Calculated properties

1. the aqueous cleavage of the Si-O bond of Si(OPO(OH)2)(OSiH3)2-OSiH3 (a cluster model of SiO2) by HF2⁻, 3 further explicit waters, etchant at 1 mol/L, associative path: ωB97M-V/SMD//B3LYP-D4 (remark: this method missed its lab check) Gibbs energy of the first intermediate relative to the separated reactants (adduct, 25 °C) -6.2 kJ/mol
2. amorphous Al2O3, one triplet O2 molecule, at one cell's bottleneck, centred 1.63 Å from the nearest atom of the undisturbed glass, closest contact O to Al 1.92 Å: transition-state theory on r2SCAN+rVV10 (remark: not checked against measurements; a learned potential made the glass; bonds of the glass change; the search can miss sites where the gas takes an electron or reacts; for the intact gas, which may also react with the glass; the gas reacts beyond the saddle; the gas is partly an ion, which semilocal DFT favours; some of the gas's spin passes to the glass; a lower path may be missing; uncertain by an order of magnitude or more; a real film may be far more permeable) log10 of the permeability in mol/(m s Pa) (that cell's, dilute gas, 25 °C) -96.4, log10 of the permeability in mol/(m s Pa) (that cell's, dilute gas, 200 °C) -66.7, log10 of the permeability in mol/(m s Pa) (that cell's, dilute gas, 400 °C) -51.6
3. amorphous In-Ga-Zn oxide (In:Ga:Zn = 1:3:6), O atom (neighbours Ga at 1.83 Å (which has 4 O), Zn at 1.85 Å (3 O), Zn at 2.01 Å (4 O); 2.59 Å from the defect) at an O vacancy (charge 0; the missing O was bonded to 2 Ga and 1 Zn; nearest metals Ga at 1.5 Å, Ga at 1.6 Å, Zn at 2.4 Å, Ga at 3.3 Å and Zn at 3.5 Å): HSE06 on r2SCAN geometries (remark: such values missed their lab check; a learned potential made the glass) quadrupole coupling C_Q of ¹⁷O 4.70 MHz, field-gradient asymmetry η 0.50
4. a-Si3N4 with NH2 and NH surface densities of 4.3 and 4.3 nm⁻², band of the antisymmetric N-H stretch of weakly hydrogen-bonded NH2 bonded to Si (one mode per cell) at the reacting site after the step N-H* + HfCl4 → N-HfCl3* + HCl, computational cell 1.2 nm² in area: r2SCAN+rVV10 (remark: one small patch, and a learned potential made the glass; the product may have lower forms) mean length of the stretching bonds 1.011 Å, Cartesian force constant between the bond's two atoms (along the bond) 41.6 eV/Å²
5. rutile titanium dioxide, rhodium replacing titanium (Rh_Ti), charge +2, spin 3/2, about C2 symmetry, nucleus: O with 1 Rh at 1.82 Å and 2 Ti at 2.19 to 2.20 Å, 1.82 Å from the atom with the most spin, mean of 2 alike: r2SCAN on HSE06 geometries (remark: the ground state is unsure) quadrupole coupling eQVzz/h of ¹⁷O 2.30 MHz, net spin on the atom (in its Voronoi cell) 0.532 electrons
6. hexagonal gallium nitride, iron–sulfur defect pair (Fe_Ga–S_N), charge +1, spin 5/2, about C3v symmetry, nucleus: Ga with 4 N at 1.94 to 1.98 Å, 4.77 Å from the atom with the most spin: HSE06 (remark: the isotropic part lacks core polarization) principal ⁶⁹Ga hyperfine value (smallest in size) 2.09 MHz, principal ⁶⁹Ga hyperfine value (middle in size) 2.09 MHz, principal ⁶⁹Ga hyperfine value (largest in size) 3.98 MHz
7. adsorbate-free Mo(110), C atom (bonded to 3 H and C; one of 4 alike) of intact adsorbed Zr(NEtMe)4, adsorption density 0.65 nm⁻²: r2SCAN ΔSCF on r2SCAN+rVV10 geometries (remark: not checked against measurements; a charge-transfer final state, so the main line may lie higher) core-level C 1s binding-energy shift (relative to C bonded to 3 H and C in gaseous Zr(NEtMe)4, after adding the adsorbate-free surface's work function) -0.01 eV, final-state (screening) part of the C 1s shift (relative to C bonded to 3 H and C in gaseous Zr(NEtMe)4, after adding the adsorbate-free surface's work function) -1.70 eV
8. wurtzite indium nitride, rhenium replacing indium (Re_In), μ_i = μ_i(pure element) for every species: rev-vdW-DF2 with HSE06 band edges (remark: an unsure finite-size correction; not checked against measurements) formation energy with Fermi level in mid gap -1.89 eV, most stable charge with Fermi level in mid gap 4 e
9. the aqueous cleavage of the Si-N bond of Si(NH2)(OH)2-NH2 (a cluster model of silicon nitride) by OH⁻ with N(CH3)4⁺, 3 further explicit waters, etchant at 1 mol/L, its parts already together, associative path: r2SCAN-D4/SMD//B3LYP-D4 (remark: this method missed its lab check; the change with temperature is unreliable; ωB97M-V's Si-N barriers are far below those from measured etch rates) log10 of the Eyring rate per bond in s⁻¹ (80 °C, 1 mol/L of preassociated etchant) 4.1
10. 4H-SiC [P63mc], B on C's site next to Ge on Si's site, in its lowest form at each charge: HSE06 (remark: the spin is unsure; not checked against measurements) relaxation volume (charge +1, Fermi level at the valence band top) 7.3 Å³, relaxation volume (charge +1, Fermi level at the conduction band bottom) 7.7 Å³, slope of the formation energy with tensile biaxial strain in the (001) plane (charge +1, Fermi level at the valence band top) -142 meV/%, slope of the formation energy with tensile strain under uniaxial stress along [100] (charge +1, Fermi level at the valence band top, minimum over orientations) -64 meV/%, slope of the formation energy with tensile strain under uniaxial stress along [100] (charge +1, Fermi level at the valence band top, maximum over orientations) -52 meV/%
11. SiH3N(CH3)2* dissociation into SiH2N(CH3)2* and H* on the Si-terminated (112) surface of tetragonal WSi2 with 8.0 preadsorbed Cl atoms per nm², slab area 1.24 × 10⁻¹⁴ cm² per cell: harmonic transition-state theory on RPBE//rev-vdW-DF2 (remark: the layer has a lower arrangement that the search missed; the surface itself rearranges; may include a further rebuilding of the surface; may be too fast, as any rise to the separated fragments isn't counted) log10 of the reaction probability per collision from the gas (300 °C, if the layer doesn't block it) -27.6
12. vacancy-compensated Sn-doped rocksalt Zn0.67Mg0.33O (Sn on 4.17% and vacancies on 4.17% of all cation sites), relaxed lattice parameters and positions (zero stress), one Zn28Mg16Sn2O48 SQS, no configurational averaging: LDA (remark: the same calculation in r2SCAN+rVV10 missed its lab check) energy relative to the wurtzite phase -14.4 meV per formula unit